Computed values

When a parallel bilayer of GaS in AbbA AbbA stacking (stacking notation starts at the bottom, capitals mark anions) is calculated with DFT (LDA) (remark: not checked against measurements), the energy relative to AbbA BccB stacking is 51.88 meV per unit cell and the interlayer spacing between the facing atomic planes is 3.715 Å.

When atomic S on the Al(111) surface (2.0 S atoms/nm², most stable site) is calculated with r²SCAN+rVV10 on rescaled rev-vdW-DF2 geometries (remark: the same calculation in rev-vdW-DF2 missed its lab check on pure metals), the adsorption energy (S taken from gaseous H2S minus H2, negative if exothermic) is -1.89 eV.

When dissociation of adsorbed (CH3)3CN into CH3C(CH2)(CH3)N* and H* on Si-terminated t-MoSi2(112) (tetragonal) is calculated with harmonic transition-state theory on rev-vdW-DF2 (remark: this method missed its lab check on barriers; the surface itself rearranges), the log10 of the backward rate constant in s⁻¹ (300 °C, per site at unit coverages) is -5.7.

When HCHO on α-cristobalite SiO2(101) with 2.4 trimethylsiloxy and 2.4 OH groups per nm² (coverage 0.61 per nm², reacted: C2H5O (with CH3 from the surface, on Si)) is calculated with ωB97M-V//r²SCAN+rVV10 (remark: not checked against measurements; one of several forms of this termination; other products may be lower), the reactive adsorption energy from the gas (negative if exothermic) is -2.31 eV.

We ran r²SCAN on HSE06 geometries on Zn replacing Al in alpha-alumina in R-3c, rhombohedral (charge 0, spin 1/2, about C1 symmetry, nucleus: O with 4 Al at 1.86 to 1.99 Å, 2.65 Å from the atom with the most spin) (remark: in a test radical the isotropic part was over 25% off the all-electron value) and found that its isotropic ¹⁷O hyperfine coupling a is -6.74 MHz and its axial ¹⁷O hyperfine coupling b (A∥ = a + 2b) is -7.54 MHz.

When Si replacing Al in Al3Ru2 in I4/mmm, tetragonal (Al 2a site) is calculated with DFT-PBEsol (remark: not checked against measurements), the formation energy relative to that of Si's most stable site (extreme Ru-rich limit, where a native defect costs no energy) is 0.31 eV, the formation energy relative to that of Si's most stable site (extreme Al-rich limit, where a native defect costs no energy) is 0.31 eV and the formation energy relative to that of Si's most stable site (chemical potentials midway between their two extremes) is 0.31 eV.

We ran HSE06 on r²SCAN geometries on the nearest metal to an H on metal at an O vacancy holding one H (charge -1; with two electrons trapped on metals) in non-crystalline In–Ga–Zn oxide with [In]:[Ga]:[Zn] = 2:3:1 (remark: such values missed their lab check; a learned potential made the glass; most sites may ionize in a larger cell; some sites include a lasting rearrangement of the glass; most sites are probably less stable than at charge +1) and found that its size of the quadrupole coupling C_Q of ⁷¹Ga (mean over 6 sites where that is Ga) is 21.6 MHz, its size of the quadrupole coupling C_Q of ⁷¹Ga (lowest of 6 sites where that is Ga) is 15.2 MHz, its size of the quadrupole coupling C_Q of ⁷¹Ga (highest of 6 sites where that is Ga) is 38.8 MHz and its scatter (1σ) of the size of the quadrupole coupling C_Q of ⁷¹Ga (over 6 sites where that is Ga) is 9.2 MHz.

When the reaction Ge2H6(g) → Ge2H5* + H* (dissociative adsorption) at two neighbouring top atoms (bare Si and bare Si) on otherwise H-covered Si(111) (1.15 nm² cell) is calculated with transition-state theory on RPBE//r²SCAN+rVV10 (remark: r2SCAN+rVV10 missed its lab check on barriers), the log10 of the rate of crossing the barrier in s⁻¹ (from the gas at 1 Torr, per free site, 400 °C) is 0.1, the log10 of the rate of crossing the barrier in s⁻¹ (from the gas at 1 Torr, per free site, 600 °C) is 0.5, the log10 of the rate of crossing the barrier in s⁻¹ (from the gas at 1 Torr, per free site, 800 °C) is 0.7 and the log10 of the rate of crossing the barrier in s⁻¹ (from the gas at 1 Torr, per free site, 1000 °C) is 1.0.